Task: estimate the rVV10 result for Sn2Se3 [R-3m].
Answer: second-order elastic constant C33 47.50 GPa, second-order elastic constant C44 3.30 GPa and polycrystalline Poisson's ratio ν (Hill average) 0.407

Q: What does r2SCAN-L give for YTaN2O [Ima2]?
A: The m_e* is 0.47 m₀.

Task: estimate the HSE result for Rh2AgGe [P4/mmm] (remark: without LO-TO splitting).
Answer: highest phonon wavenumber at q = 0 (without LO–TO splitting) 274 cm⁻¹

Q: What does AM05 give for Al8Ga [I4/mmm]?
A: The theoretical bandgap is 0.00 eV.

Q: What does GGA-PBEsol give for BaSrBiI [R3m]?
A: The harmonic mean of the directional hole effective masses is 0.421 m₀.

Task: estimate the r²SCAN result for Pt2IrZn [Cmmm].
Answer: electron-phonon coupling parameter 0.383 and average distance an electron travels between collisions at 300 K 7.907 nm

Q: What does HSE12 give for Heusler Co2MnGa [Fm-3m] (+1.6% uniaxial strain along [110])?
A: The DOS within ~0.2 eV of E_F is 0.204 states/eV per atom, the spin polarisation near the Fermi level is 10.94 % and the largest local spin magnetic moment μ_spin is 4.149 Bohr magnetons.
When unstrained Co2MnGa (L21, Fm-3m) is measured, the ordered moment is 3 μB (for Mn).

Q: What does rVV10 give for ZrTi2Se6 [R-3] (+4.5% biaxial strain parallel to (0001))?
A: The mean atomic volume is 25.1 Å³ per atom.

Task: estimate the GGA-PBEsol result for ScNbO4 [I41/a].
Answer: average high-frequency dielectric constant 5.726, directionally averaged long-wavelength refractive index 2.393 and optical anisotropy Δn (n_e − n_o) -0.134

Task: estimate the GGA-PBEsol result for Rb2AgBr3Cl [Amm2] (remark: without LO-TO splitting).
Answer: highest phonon wavenumber at q = 0 (without LO–TO splitting) 244 cm⁻¹

Task: estimate the PET-OMat-S (machine-learned potential) result for Li2TlGaTe4 [I-4] (under uniaxial strain of +2% in the [001] direction).
Answer: mean atomic volume 33.2 Å³ per atom

Q: What does r²SCAN give for Ca2SnTe3 [P-3m1]?
A: The a is 4.515 Å, the unit-cell edge length c is 11.13 Å, the mass density is 4.914 g/cc and the average distance from each atom to its closest neighbor is 3.196 Å.

Q: What does PET-OMAD-S (machine-learned potential) give for Ca3AsBrCl2 [P4/mmm]?
A: The mean atomic volume is 27.1 Å³ per atom.

Task: estimate the PET-OMAD-S (machine-learned potential) result for Cd8S6SeTe [R3m] (under uniaxial strain of +1% in the [0001] direction) (remark: without LO-TO splitting).
Answer: highest phonon wavenumber at q = 0 (without LO–TO splitting) 289 cm⁻¹

Task: estimate the r²SCAN result for Cs2KRbAu4Se4 [Imm2] (under uniaxial strain of -1% in the [100] direction).
Answer: a 6.924 Å, b 13.75 Å, unit-cell edge length c 8.623 Å, mass density 6.044 g/cc, average distance from each atom to its closest neighbor 2.790 Å and shortest Se nearest-neighbour distance 2.433 Å

Task: estimate the r2SCAN+SOC result for LaNiO3 [Imma] (shear strain of +2.25% between the [010] and [001] directions).
Answer: DOS within ~0.2 eV of E_F 0.289 states/eV per atom, strain energy 1.629 meV per atom and σ_shear 2.085 GPa

Task: estimate the r²SCAN result for HfZr2 [P-6m2].
Answer: a 5.023 Å, unit-cell edge length c 3.138 Å, mass density 8.743 g/cc and average distance from each atom to its closest neighbor 2.979 Å

Task: estimate the BEEF-vdW result for Lu2SnN [R-3m].
Answer: formation enthalpy -1.09 eV atom⁻¹

Task: estimate the GGA-PBEsol result for Mg2HfZr7Zn2 [I4mm] (under uniaxial strain of +2% in the [001] direction).
Answer: DOS within ~0.4 eV of E_F 0.957 states/eV per atom, strain energy 0.682 meV per atom and applied uniaxial stress (σ > 0 for tension) 0.485 GPa

Q: What does r²SCAN give for CaYSeS [R3m]?
A: The formation enthalpy is -2.26 eV atom⁻¹.

Task: estimate the GGA-PBEsol result for MgWCl6 [R-3].
Answer: second-order elastic constant C33 65.36 GPa, second-order elastic constant C44 24.92 GPa, polycrystalline Poisson's ratio ν (Hill average) 0.217, longitudinal wave velocity of the polycrystalline aggregate 3.783 km/s, aggregate shear-wave velocity V_S 2.275 km/s and Debye temperature (elastic) 267.2 K

Task: estimate the GGA-PBEsol result for Ba2Sr2Ag [P4/mmm] (lattice fixed to that of Ba2Sr2Cu).
Answer: intrinsic resistivity at 300 K 72.2 μΩ·cm

Q: What does GGA-PBEsol give for CdMg2Zn2S2Te3 [Cm]?
A: The m_e* is 0.14 m₀.

Q: What does GGA-PBEsol give for A15 Nb3Au (-0.5% biaxial strain parallel to (110))?
A: The lowest optical phonon frequency at Γ (imaginary shown as negative) is 83.03 cm⁻¹.